Calculated properties

When the reaction CFO* → CO* + F* on Ir(100) is calculated with harmonic transition-state theory on optB88-vdW//rev-vdW-DF2 (remark: the same calculation in rev-vdW-DF2 missed its lab check on barriers), the lg(k_fwd/s⁻¹) at 200 °C is 9.4, the lg(k_fwd/s⁻¹) at 300 °C is 10.1, the lg(k_fwd/s⁻¹) at 400 °C is 10.6 and the log₁₀(k_−1/s⁻¹), reverse step, per site with θ = 1 for each reacting adsorbate, T = 300 °C is 1.8.

We ran hybrid DFT (HSE06) on a regular Si–Si bond with a single additional Cl atom, near the SiO2/Si-strained Si0.75Ge0.25(001) interface (1.6 Å into the Si0.75Ge0.25 from interface 1) (remark: one site in one model; the passivant doesn't stay bonded at the defect; the defect moves or rebonds away from this site; its depth differs with its charge) and found that its net spin magnetic moment in charge state +1 is 0.00 Bohr magnetons, its d_min of the Cl atom (bond to Si, q = +1) is 2.062 Å and its atomic charge of Cl in the intrinsic atomic orbital basis, charge state +1 is -0.23 e.

When the surface reaction Si3H8* → SiH3SiHSiH3* + H* on silicon-terminated CoSi2(111) precovered with 1.3 iPr-amd/nm² (1.49 nm² cell, iPr-amd: N,N'-diisopropylacetamidinate) is calculated with harmonic transition-state theory on RPBE//rev-vdW-DF2 (remark: an adsorbed state may be short-lived), the log₁₀(k_−1/s⁻¹), reverse step, per site with θ = 1 for each reacting adsorbate, T = 300 °C is -0.4.

We ran r2SCAN+rVV10 on NH2 on the (101) surface of α-cristobalite SiO2 carrying 4.9 Si–H groups per nm² (coverage 0.61 per nm², reacted: its N on 1 Si, H came loose from the slab, and in the surface 1 Si-H bond opened) (remark: not checked against measurements; other products may be lower) and found that its reactive adsorption energy E_ads vs. gas-phase adsorbate (more negative = stronger binding) is -0.88 eV.

When Ru(Me-amd)2(CO)2 adsorbed on Ru(10-15) precovered with 17.7 Si per nm² (1.69 nm² cell, Me-amd: N,N'-dimethylacetamidinate) is calculated with rev-vdW-DF2 (remark: this method missed its lab check on clean surfaces; an adsorbed state may be short-lived; the layer is metastable; the clean surface was searched harder than the layer; it binds differently on the clean surface), the ΔE_ads relative to the clean surface (positive = weaker adsorption) is 3.27 eV.

When titanium substituting for lanthanum in A-type La2O3 (net spin 1 μB at charge +2 and 0 μB at charge +1) is calculated with hybrid DFT (HSE06), the configuration-coordinate difference ΔQ between the q = +2 and q = +1 equilibrium geometries is 3.56 amu^½ Å and the largest shift in atomic position between the relaxed +2 and +1 charge states is 0.22 Å.

We ran optB88-vdW on rev-vdW-DF2 geometries on an ordered monolayer of the thiol C6H6S (R-SH → RS* + ½ H2, R = phenyl) on pristine (100) face of ZrN (3.82 molecules per nm², 2 per cell) (remark: this kind of calculation missed its lab check; such changes were mostly too negative; noisy by about 0.05 eV) and found that its work-function modification Δϕ due to the coating is 1.01 eV.

We ran DFT (r2SCAN) on P on Ge's site next to a vacancy of O in alpha-quartz GeO2 [P3121] (charge -1, C1 symmetry, local vibrational mode: the 4th highest of 7, in a phonon gap) and found that its KE(defect P)/KE(mode) is 0.27, its squared amplitude of the normalised mass-weighted eigenvector on one O atom at a distance of 1.55 Å from the defect P is 0.27, its squared amplitude of the normalised mass-weighted eigenvector on one O atom at a distance of 1.59 Å from the defect P is 0.16, its squared amplitude of the normalised mass-weighted eigenvector on one O atom at a distance of 1.58 Å from the defect P is 0.12, its fraction of the mode's kinetic energy on a nearby Ge atom (larger contribution of 2 such atoms) is 0.07 and its squared amplitude of the normalised mass-weighted eigenvector on one O atom at a distance of 1.48 Å from the defect P is 0.04.

We ran hybrid DFT (HSE06) on the vacancy adjacent to substitutional carbon in diamond-cubic Ge [Fd-3m, No. 227] (at the measured lattice, charge -1, spin 1/2, about Cs symmetry) (remark: sensitive to the k-mesh) and found that its combined contribution of all carbon atoms to the net spin magnetisation is 0.62 electrons and its combined contribution of all germanium atoms to the net spin magnetisation is 0.38 electrons.

When SiHCl3 on the bare GaN(10-10) surface (coverage 1.01 per nm², intact) is calculated with HSE06-D3//r2SCAN+rVV10 (remark: not checked against measurements; at best metastable, as a reacted form is lower in r2SCAN+rVV10), the E_ads (negative for stable adsorption) is -0.88 eV.

We ran G0W0@r2SCAN + r2SCAN relaxation energies on manganese substituting for boron in c-BN (remark: less sure for a partly filled d or f shell; the host's gap may be too narrow; a doubtful quasiparticle; not converged with the cell's size; not checked against measurements) and found that its donor level (+1/0) above Ev is 2.59 eV.

When polar o-HfO2 (100) (bulk Pmn2_1, free-standing slab, 8 cation layers) (indexed on a 3.4 × 5.1 × 3.8 Å cell, with 2 H2O taken up on each face per 39 Å² cell) is calculated with r2SCAN+rVV10 (remark: not checked against measurements; sensitive to the arrangement of H), the unsigned vacuum potential jump ΔV_vac between opposite faces is 0.01 eV and the ionization energy shift with respect to the bare film (referenced to the bulk band edge, average of both faces) is 1.17 eV.

We ran DFT (r2SCAN) on N on C's site next to N on C's site in 4H-SiC [P63mc] (in its lowest form at each charge) (remark: the pair may not be bound; not checked against measurements) and found that its relaxation volume (charge state +1, electron reservoir at the VBM) is -4.3 Å3, its defect relaxation volume in charge state +1 at EF = E_CBM is -3.9 Å3, its change in formation energy per unit tensile biaxial strain in the (001) plane for charge state +1 with the Fermi level at the valence band maximum is 39 meV/%, its strain derivative of the defect formation energy for uniaxial stress along [100] (tensile strain positive), charge state +1, EF at the VBM, minimum over defect orientations is -5 meV/% and its max. dE_f/dε over orientations (uniaxial stress ∥ [100], tensile ε > 0, q = +1, EF = E_VBM) is 56 meV/%.

When Si DB with Si_2O backbonding near the Al2O3/Si(001) interface (0.6 Å into the Si from interface 2, the lower (001) face of Si against Al2O3, total charge 0, reaction: Si• + HCl → Si-Cl + H) is calculated with LC-ωPBE (remark: one path at one site in one model; the released atom ends up bonded, not free; an end point may not be fully relaxed; more than one step, with one saddle converged; not checked against measurements), the relative energy of the transition state (zero: separated neutral dangling bond and HCl gas molecule) is 1.03 eV.

We ran r2SCAN + transition-state theory on oxygen vacancy in amorphous In–Ga–Zn–O (In:Ga:Zn = 2:3:1) (174-atom sample no. 4) (remark: a learned potential made the glass; not checked against measurements; corrected for the glass's own relaxation) and found that its common logarithm of the pre-exponential diffusion constant D₀ in cm² s⁻¹, charge state +2, 100 to 400 °C is -0.6.

When the reaction O-H* + O-AlH2(NEtMe2)* → (O)2AlH(NEtMe2)* + H2 (later ligand exchange; following O-H* + AlH3(NEtMe2) → O-AlH2(NEtMe2)* + H2; the grafted Al is bonded to one O and one OH of the surface) on hydroxylated α-Al2O3(0001) with 15.3 bridging OH per nm² (1.37 nm² cell) is calculated with r2SCAN+rVV10 (remark: not checked against measurements; the product probably has a lower form), the E(separated products) − E(initial state) is -0.31 eV, the reaction energy with the products still adsorbed is -0.40 eV and the ΔE for desorption of the volatile product is 0.09 eV.

When the dissociation of adsorbed CH2CHCCH into adsorbed CHCHCCH and H on Rh(100) is calculated with optB88-vdW//rev-vdW-DF2 (remark: the same calculation in rev-vdW-DF2 missed its lab check), the energy barrier for the surface reaction from the adsorbed initial state is 0.43 eV and the transition-state energy relative to the gas-phase reactant is -3.49 eV.

We ran harmonic transition-state theory on r2SCAN+rVV10//rev-vdW-DF2 on Si2H6* → SiH3SiH2* + H* on Br-precovered, Si-terminated Mo3Si(110) (7.4 Br/nm²) (1.35 nm² cell) (remark: the same calculation in rev-vdW-DF2 missed its lab check on clean surfaces' barriers; the layer rearranges into a higher form than its reference, and a lower one may exist) and found that its lg(k_fwd/s⁻¹) at 200 °C is 2.0, its lg(k_fwd/s⁻¹) at 300 °C is 3.6, its lg(k_fwd/s⁻¹) at 400 °C is 4.7 and its log10 of the reactive uptake coefficient at 300 °C, excluding site blocking by the layer is -9.0.

When the Ru_6 cluster supported on bare rutile TiO2(110) (lowest form found, unreacted with the surface) is calculated with r2SCAN+rVV10 (remark: this method missed its lab check; the intact adatom is only metastable; depends on the slab's thickness), the binding energy per atom relative to isolated adatoms (positive = bound) is 1.87 eV and the detachment energy of one atom to an isolated adatom is 2.87 eV.

When an O atom (bonded to 3 In and 1 Zn; 2.69 Å from the defect) at an O vacancy holding two H (charge 0; as two H on metals; the missing O was bonded to 3 In and 1 Ga; nearest metals Ga at 1.9 Å, In at 2.3 Å, In at 2.4 Å, In at 2.8 Å and Zn at 3.3 Å) in low-density a-InGaZnO4 (ρ = 5.53 g/cm³) is calculated with DFT (r2SCAN) (remark: such values missed their lab check; a learned potential made the glass; includes a lasting rearrangement of the glass), the nuclear quadrupole coupling constant C_Q of ¹⁷O is 3.26 MHz and the EFG asymmetry parameter η is 0.44.

When diffusion of the N self-interstitial along the Σ17 (410)[001] symmetric tilt grain boundary in rock-salt TiN is calculated with RPBE (remark: not checked against measurements), the migration energy along [001] is 1.00 eV.

We ran dielectric-dependent r2SCAN hybrid on r2SCAN geometries on interstitial oxygen at the 30° Shockley partial with an gallium core in Ga1 Sb1 [F-43m, No. 216] (Burgers vector 1/6⟨112⟩, line along ⟨110⟩, glide plane (111), core structure: glide set, with its core atoms paired along the line, one defect per 17.3 Å of line) (remark: the same calculation in r2SCAN missed its lab check in Si; an electronic state is unsure) and found that its Eb to the dislocation (q = 0, Eb > 0 attractive) is 1.09 eV.

We ran optB88-vdW//rev-vdW-DF2 on the dissociation of adsorbed SiBrCH3 into adsorbed SiCH3 and Br on Mo(110) (remark: the same calculation in rev-vdW-DF2 missed its lab check; the saddle is mainly another motion than the bond's breaking) and found that its energy barrier for the surface reaction from the adsorbed initial state is 0.05 eV.

When a hydroxyl's H at interstitial H (charge -1; with two electrons trapped on metals) in a-InZnO (In:Zn = 1:2) is calculated with LAK on r2SCAN geometries (remark: such values missed their lab check, which had only other elements; a learned potential made the glass; most sites may ionize in a larger cell; most sites include a lasting rearrangement of the glass; most sites are probably less stable than at charge +1), the arithmetic mean of the ²H C_Q magnitudes at the 8 sites where the O carrying the H is bound to 1 In and 2 Zn is 0.251 MHz, the size of the quadrupole coupling C_Q of ²H, mean over the 3 sites where its O is bonded to 2 Zn is 0.250 MHz and the size of the quadrupole coupling C_Q of ²H, mean over the 7 sites where its O is bonded to 3 Zn is 0.261 MHz.